DFT results

formula, space group, case, method, remark, result
Au2GeP2, No. 63, on the lattice of Au2PbP2, DFT (PBE), -, calculated bandgap energy 0.00 eV
CSi9, No. 119, -, DFT (LDA), doubtful, density of states within about 0.2 eV of the Fermi energy 0.038 states/eV per atom